Simulation summary

Within PBEsol ΔSCF on HSE06 geometries, an O atom (bonded to 3 Zr at 2.06 to 2.11 Å; 3.5 Å from the defect's centre; 4.9 Å into the amorphous ZrO2 from the interface) at interstitial H (charge +1; 5.1 Å into the amorphous ZrO2 from the interface) in a stack of amorphous ZrO2 on amorphous Al2O3 (remark: atoms' shifts narrowly missed their lab check; one small model of the interface; includes a wider rearrangement of the stack) is found to have a ΔBE(O 1s) vs. the interior mean of defect-free amorphous ZrO₂ of 0.11 eV, an O 1s initial-state shift with respect to the average binding energy in the interior of the amorphous ZrO₂ without the defect of 0.07 eV and a total minus initial-state O 1s BE shift, both measured from the mean line inside the amorphous ZrO₂ with the defect absent of 0.04 eV.

The recoil ejection of O from the surface of fluorinated α-Al₂O₃(1-102) with 8.2 terminal F and 8.2 bridging F per nm² (T = 0 K, cell area A = 1.22 nm², outward recoil ⊥ surface, O bound to 4 substrate Al atoms, height −2.41 Å relative to the topmost atom) was studied in r2SCAN (remark: not checked against measurements), where its single-point removal energy of neutral O with no geometry optimization equals 10.47 eV.

interstitial Sn in amorphous HfO₂ (for q = +1, averaged over cells with only the lowest-energy site of each counted) was studied in r2SCAN (remark: a learned potential made the glass; an electronic state is unsure), where its net atomic charge of Sn from Bader analysis equals 0.97 e and its M_tot equals 1 Bohr magnetons.

An O atom (bonded to 2 In and 2 Ga; to 1 In and 2 Ga without the defect; 2.54 Å from the defect) at interstitial H (charge -1; as H on metal; nearest metals Ga at 1.5 Å, Ga at 2.5 Å, Ga at 2.7 Å, In at 2.9 Å and In at 3.2 Å) in non-crystalline In–Ga–Zn oxide with [In]:[Ga]:[Zn] = 2:3:1 was studied in r2SCAN (remark: such values missed their lab check; a learned potential made the glass; usually not the lowest form at this charge), where its nuclear quadrupole coupling constant C_Q of ¹⁷O equals 3.64 MHz and its electric field gradient asymmetry parameter equals 0.55.

Within PBEsol, the band of the bend of NH bonded to three Al (the 3rd highest in wavenumber of 4 such; one mode per cell) at the reacting site after the step N-H* + HfCl4 → N-HfCl3* + HCl on AlN(10-10), with one NH2 on each top Al and one H on each top N (0.9 nm² cell) (remark: the product may have lower forms) is found to have a wave number (harmonic) of 938 cm⁻¹.

Within ωB97X-D3(BJ), the ligand-exchange pathway from AlHCl₂ + BH₃ to AlH₂Cl + BH₂Cl in the gas phase is found to have a distance between the Al and Cl atoms of the reacting bond in the first reactant of 2.08 angstrom, a Mayer bond order of the reacting Al-Cl bond in the first reactant of 1.23, a Hirshfeld atomic charge on aluminum in reactant 1 of 0.54 e, a second reactant's reacting B–H bond length of 1.20 angstrom, a B-H Mayer BO (reacting bond, reactant 2) of 0.98 and a Hirshfeld partial charge on the B atom of the second reactant of 0.18 e.

O on F's site next to Y on Ca's site in CaF2 (Fm-3m) (charge +1, Cs symmetry) was studied in r2SCAN, where its d(O–Y) at the defect equals 2.297 angstrom and its total magnetic moment (spin contribution) equals 1 Bohr magnetons.

Within TASK, an O vacancy near the interface of monoclinic ZrO₂(001) on amorphous SiO₂ (1.9 Å from interface 2 in a-SiO₂, coordinated by 2 Si) (remark: one site in one model; not converged with the cell's size; the same calculation in HSE06 missed its lab check) is found to have an effective U for charge state +1 of -2.48 eV.

An O atom (neighbours In at 2.06 Å (which has 5 O), In at 2.15 Å (5 O), In at 2.20 Å (5 O), In at 2.33 Å (6 O)) in amorphous In2O3 (defect-free, quenched sample 6, 1 eV broadening, energy scale calibrated to ZnO's measured peak) was studied in r²SCAN with a full core hole (remark: such values missed their lab check; a learned potential made the glass), where its O K-edge onset energy (σ = 0.25 Mb) equals 531.60 eV, its O K-edge XAS intensity-weighted average energy (IWAE, 528–548 eV) equals 538.34 eV, its O K-edge XANES peak energy (peak 1 of 2) equals 533.2 eV and its energy position of oxygen K-edge XANES peak 2 of 2 equals 538.4 eV.

A zinc-on-silicon substitution (Zn_Si) in ruthenium monosilicide (#221) (rich limits from the elemental reference phases or the onset of spontaneous vacancy formation, neglecting secondary compound phases) was studied in PBEsol on r²SCAN geometries (remark: not checked against measurements; may not be converged with the cell's size), where its heat of solution of bulk zinc at the Ru-rich limit equals -0.46 eV and its heat of solution of bulk zinc at the Si-rich limit equals 0.46 eV.

Within r2SCAN, scandium(III) nitride (#225) (under uniaxial tension along [111], all other stress components relaxed) (remark: past the first instability in r2SCAN) is found to have a true stress in tension at 10% strain of 40.4 GPa, a true stress in tension at 12.5% strain of 49.3 GPa, a true stress in tension at 15% strain of 57.4 GPa, a true stress in tension at 17.5% strain of 64.7 GPa, a true stress in tension at 20% strain of 71.1 GPa and a true stress in tension at 22.5% strain of 76.7 GPa.

The band of the O-H stretch of OH bonded to Hf and Zr (one mode per cell) at the reacting site after the step Hf-O-H* + Zr(NMe2)4 → Hf-O-Zr(NMe2)3* + HNMe2 (earlier: HfCl4 binds at O-H and loses Cl as HCl, then H2O replaces the grafted group's Cl with OH, releasing HCl (three times)) on alpha-cristobalite SiO₂ (101) surface carrying 4.9 × 10¹⁴ single silanols/cm² (1.6 nm² supercell) was studied in r²SCAN+rVV10 (remark: not checked against measurements; the product may have lower forms), where its integrated IR absorption intensity per cell, polarised along the surface normal equals 1.4 km/mol.

Within ωB97M-V//r²SCAN+rVV10, the reaction Cl* + H* → HCl(g) (recombinative desorption) at two top atoms that face each other across a trough (Ga-Cl and Sb-H) on otherwise clean (110)-oriented GaSb surface (surface cell area 1.58 nm²) (remark: r2SCAN+rVV10 missed its lab check on barriers) is found to have a ΔE‡ of 0.75 eV, a ΔE‡_rev (adsorbed products) of 0.25 eV and an overall activation energy, largest rise from any state to a later one, with desorption included of 0.90 eV.

Within rev-vdW-DF2, tungsten(IV) selenide (#194) (2H, tensile loading ∥ [10-10], uniaxial stress state) is found to have a true stress in tension at 15% strain of 17.6 GPa, a true stress in tension at 17.5% strain of 19.2 GPa, a true stress in tension at 20% strain of 20.5 GPa, a true stress in tension at 22.5% strain of 21.6 GPa, a true stress in tension at 25% strain of 22.4 GPa and a true stress in tension at 27.5% strain of 22.8 GPa.

Within LAK on r²SCAN geometries, an O atom (neighbours Zn at 1.85 Å (which has 4 O), Zn at 1.91 Å (4 O), Zn at 1.94 Å (4 O); 3.01 Å from the defect) at an O vacancy holding one H (charge -1; as H on metal; the missing O was bonded to 2 In, 1 Ga and 1 Zn; nearest metals In at 2.0 Å, In at 2.2 Å, Zn at 2.5 Å, Ga at 3.0 Å and Zn at 3.1 Å) in non-crystalline In–Ga–Zn oxide with [In]:[Ga]:[Zn] = 2:1:3 (remark: such values missed their lab check; a learned potential made the glass; metals trap two of the electrons, and in HSE06 such forms are almost never as stable as charge +1) is found to have a nuclear quadrupole coupling constant C_Q of ¹⁷O of 5.48 MHz and an electric field gradient asymmetry parameter of 0.28.

breaking of the Si–O bond in the SiO₂ model compound Si(OSiH₃)(OH)₂-OH by HF combined with HCl under aqueous conditions (3 more waters included explicitly, 1 mol dm⁻³ etchant with its components already associated, proceeds associatively) was studied in ωB97M-V/C-PCM//B3LYP-D4 (remark: this method missed its lab check), where its Gibbs energy change ΔG for forming the prereaction complex from the separated reactants at 25 °C equals 13.9 kJ/mol, its G_rel of the 1st TS (Si–F formation with 3-fold H transfer, 25 °C, separated reactants as reference) equals 63.2 kJ/mol, its ΔG(INT1, adduct) at 25 °C relative to separated reactants equals 19.5 kJ/mol, its ΔG of the second intermediate vs. separated reactants (adduct, 25 °C) equals 17.4 kJ/mol, its ΔG of TS2 vs. separated reactants (Si–O cleavage, 25 °C) equals 20.8 kJ/mol and its relative free energy of the product complex (PC) at 25 °C, with the sum of the isolated reactants set to zero equals -13.5 kJ/mol.

perovskite-type BaZrO₃ co-doped on the Zr sublattice with 1 Sc and 1 Ta per 8 formula units (minimum-energy configuration among those examined, no residual stress, sp. gr. P2/m) was studied in PBEsol (remark: not checked against measurements; its symmetry isn't settled; a negative frequency is imaginary), where its minimum Γ-point optical phonon wavenumber (40-atom cell, without LO/TO splitting) equals -12 cm⁻¹ and its highest Γ-point optical phonon frequency (40-atom cell, without LO-TO splitting) equals 800 cm⁻¹.

A tungsten-on-hafnium substitution (W_Hf) in ordered Hf₀.₅Zr₀.₅O₂ (#7) (polar orthorhombic phase, Hf and Zr in alternate (001) planes, charge -2, spin 1, about C1 symmetry, nucleus: O with 2 Zr at 1.99 to 2.10 Å and 1 W at 2.07 Å, 2.07 Å from the atom with the most spin) was studied in PBEsol on HSE06 geometries (remark: this charge is never the stable one), where its ¹⁷O isotropic hyperfine coupling constant equals -1.25 MHz, its ¹⁷O anisotropic hfi parameter (A∥ − a)/2 equals 2.81 MHz and its N↑ − N↓ in the atom's Voronoi cell equals 0.094 electrons.

the aqueous cleavage of the Si-N bond of SiF3-NHCH3 (a cluster model of SiCN) by HF with H3O⁺ (3 further explicit waters, etchant at 1 mol/L, its parts already together, associative path) was studied in ωB97M-V/C-PCM//B3LYP-D4 (remark: this method missed its lab check; ωB97M-V's Si-N barriers are far below those from measured etch rates), where its Gibbs free energy barrier at 25 °C (largest rise from the reactants or any preceding minimum) equals 77.9 kJ/mol and its log10 k (Eyring, per bond, k in s⁻¹, 25 °C, 1 M preassociated etchant) equals -0.9.

SiHCl₃(ads) → SiHCl₂(ads) + Cl(ads) on NbSi₂(10-12) (Si termination, F precoverage 16.3 nm⁻²) (1.53 nm² surface supercell) was studied in harmonic transition-state theory on optB88-vdW//rev-vdW-DF2 (remark: the same calculation in rev-vdW-DF2 missed its lab check on clean surfaces' barriers; the surface itself rearranges; the layer rearranges into a higher form than its reference, and a lower one may exist; an adsorbed state may be short-lived; the layer has a lower arrangement that the search missed; the barrier may be too high, as the path starts above the reactants' lowest state; may include a further rebuilding of the surface), where its log10 of the site-normalized backward rate constant in s⁻¹ at unit coverages, 300 °C equals -13.5.

Hf₀.₅Zr₀.₅O₂:(Mg,Ta) in the polar Pca2₁ phase, on 6.25% and 12.5% of cation sites respectively (stress-free cell, one SQS of composition Hf₁₃Zr₁₃Ta₄Mg₂O₆₄, uniform +P to -P reversal, polar ↔ spacer layers) was studied in r²SCAN+rVV10 (remark: this method missed its lab check; another path to the same state is lower; real films switch at far lower fields), where its Ec (intrinsic, max. path slope, forward) equals 11.8 MV/cm and its backward intrinsic coercive field (maximum-slope estimate from the switching path) equals 11.1 MV/cm.

WO₂(OH)-NHWO₂OH(aq) (pre-attack state, target bond denoted by the dash) was studied in ωB97M-V/SMD//B3LYP-D4, where its bond order (Wiberg) of the W–N linkage to the departing fragment equals 0.86, its IAO net charge q(W) of the central atom equals 2.09 e, its net atomic charge of the leaving N from IAO population analysis equals -1.01 e, its HOMO energy level (E_HOMO) equals -10.733 eV and its lowest unoccupied molecular orbital (LUMO) energy (state may be diffuse) equals -0.063 eV.

The fluorine–manganese complex (Fᵢ–Mn_Ga) in wurtzite gallium mononitride (#186) (charge +1, spin 1, about Cs symmetry, nucleus: Ga with 4 N at 1.93 to 2.01 Å, 3.24 Å from the atom with the most spin, mean of 2 alike) was studied in PBEsol on HSE06 geometries (remark: may be spin-contaminated; the isotropic part lacks core polarization), where its A_iso(⁶⁹Ga) equals 26.3 MHz and its b(⁶⁹Ga) (axial hf term, A∥ = a + 2b) equals 2.47 MHz.

the aqueous cleavage of the Si-O bond of Si(OH)-O at a corner of the cube Si8O12, whose other corners bear H (a cluster model of SiO2) by F⁻ (3 further explicit waters, etchant at 1 mol/L, associative path) was studied in r²SCAN-D4/SMD//B3LYP-D4 (remark: this method missed its lab check), where its Gibbs free energy barrier at 25 °C (largest rise from the reactants or any preceding minimum) equals 55.4 kJ/mol and its decadic logarithm of the Eyring–Polanyi rate per bond in s⁻¹ at 25 °C with etchant at 1 mol dm⁻³ equals 3.1.

the gas-phase dissociative ionization e⁻ + VH(vinyl)3 → VH(vinyl)2⁺ (rearranged) + C2H3 + 2 e⁻ was studied in CCSD(T)//ωB97X-D3(BJ) (remark: not checked against measurements; a large triples correction), where its 0 K thermochemical limit for the reaction equals 8.37 eV.

Within optB88-vdW//rev-vdW-DF2, the reaction AlH3(N(CH3)3)* → AlH2(N(CH3)3)* + H* on Al/Rh-terminated RhAl(110) precovered with 3.0 CH2CHCH2 per nm² (1.01 nm² surface supercell) (remark: the same calculation in rev-vdW-DF2 missed its lab check on clean surfaces' barriers) is found to have a reaction barrier measured from the adsorbed reactant of 0.24 eV, an Ea,app (from the gas-phase reactant) of -1.99 eV and a ΔΔE_TS (covered − clean, each vs. gas phase) of 0.95 eV.

the reaction Ru(dmpd)2* → Ru(CH3C(CH)CHC(CH2)CH3)(dmpd)* + H* on Ru(0001) precovered with 5.0 O per nm² (1.59 nm² cell, dmpd: 2,4-dimethylpentadienyl) was studied in RPBE//rev-vdW-DF2, where its ΔΔE_TS (covered − clean, each vs. gas phase) equals 0.47 eV.

Within r2SCAN, Ga-doped tetragonal (P42/nmc) ZrO₂ with Ga on 12.5% of cation sites and compensating vacancies on 3.12% of O sites (polar-phase (001) in-plane lattice, ε∥ = 0%, this phase in its lowest-energy epitaxial orientation, single quasirandom Zr₂₈Ga₄O₆₂ supercell) (remark: the same calculation in r2SCAN+rVV10 missed its lab check; the polar phase is strongly distorted; the tetragonal cell is distorted, and is tetragonal only on average) is found to have a total energy relative to the ferroelectric orthorhombic (Pca2_1) film of -17.0 meV per formula unit.

The band of the Hf-N stretch of N bonded to two C and Hf (mixed with the rock of CH3 bonded to C; 3 modes per cell) at the reacting site after the step Si-H* + Hf(NEtMe)4 → Si-Hf(NEtMe)3* + HNEtMe on H-terminated Si(100)-(2×1) (one H per dimer atom) (1.2 nm² supercell) was studied in PBEsol (remark: the product may have lower forms), where its intensity-weighted band center in the harmonic approximation equals 565 cm⁻¹.

Within r2SCAN, C on O's site next to La on Hf's site in monoclinic HfO2 (P21/c) (in its lowest form at each charge) (remark: not checked against measurements) is found to have a P_min (q = -1, EF at VBM), lowest principal value of the elastic dipole tensor Pij (P > 0 for expansion) of 18.5 eV, an intermediate principal component of the defect elastic dipole in charge state -1, Fermi energy at the valence-band maximum, positive for a defect that expands the host of 21.7 eV and a largest eigenvalue of the defect force-dipole tensor at charge -1, with the Fermi level at the valence band edge (positive when the defect expands the lattice) of 30.8 eV.

An O atom (neighbours Zn at 1.98 Å (which has 4 O), In at 2.12 Å (5 O), In at 2.21 Å (4 O); 3.75 Å from the defect) at an O vacancy holding one H (charge -1; as H on metal; the missing O was bonded to 3 In and 1 Zn; nearest metals In at 2.2 Å, In at 2.2 Å, Zn at 2.3 Å, In at 2.3 Å and In at 3.1 Å) in a-InZnO (In:Zn = 1:2) was studied in HSE06 ΔSCF on r²SCAN geometries (remark: not checked against measurements; a learned potential made the glass; it may ionize in a larger cell; metals trap two of the electrons, and in HSE06 such forms are almost never as stable as charge +1; without the cell's charged background, about 0.2 eV higher per unit of positive charge), where its O 1s XPS binding energy shift vs. the mean over O atoms in the defect-free film equals -1.10 eV.

One impact of a neutral 25 eV Ar atom on bare MgO(100) (incident along the normal, aimed at a point 0.1 Å from the highest Mg atom, on a line that passes 0.10 Å from Mg at the top and 0.09 Å from O 2.1 Å below the top, slab at 0 K) was studied in r²SCAN molecular dynamics (remark: the total energy wasn't well conserved; one trajectory, not a mean), where its maximum E_recoil over all Mg atoms of the slab equals 13.00 eV and its maximum E_recoil over all O atoms of the slab equals 10.62 eV.